* PtNi3GeSi3 in Pm, +2.4% biaxial strain in the (010) plane, other dimensions held: GGA-PBEsol (remark: doubtful) total energy per atom referenced to zero strain 16.71 meV atom⁻¹